Computed values

Formula & System & Functional & Remark & ⁷¹Ga quadrupole coupling constant (C_Q) [MHz] & η_Q \\
\hline
amorphous InGaZnO4 (cooled at 3 K/ps) & Ga atom (neighbours O at 1.83, 1.86, 1.87 and 1.90 Å; nearest metal Zn at 3.16 Å; 2.92 Å from the defect) at interstitial H (charge +1; as a hydroxyl; nearest metals Ga at 2.4 Å, In at 2.6 Å, Zn at 2.7 Å, Zn at 2.7 Å and Ga at 2.9 Å) & r²SCAN & such values missed their lab check; a learned potential made the glass & 11.9 & 0.08 \\